r2SCAN+rVV10 run on PaAg2F7 (C2/c, monoclinic) finished: theoretical E_g = 2.2 eV
HSEsol run on potassium trichlorostannate (Pm-3m, cubic) finished: theoretical E_g = 1.0 eV
HSE06 hybrid DFT run on CuKSiAs2 (I-4m2, tetragonal) finished: theoretical E_g = 0.0 eV
HSE06 hybrid DFT run on CuKS (Pnma, orthorhombic) finished: theoretical E_g = 3.0 eV
HSE06 hybrid DFT run on Rb2CsAs (P-3m1, trigonal) finished: theoretical E_g = 0.5 eV
HSE06 hybrid DFT run on AgSrP (P6_3/mmc, hexagonal) finished: theoretical E_g = 0.9 eV
r2SCAN meta-GGA run on FeThNaH5 (Imm2, orthorhombic) finished: theoretical E_g = 0.3 eV
HSE06 hybrid DFT run on RbF2 (I4/mmm, tetragonal) finished: theoretical E_g = 4.0 eV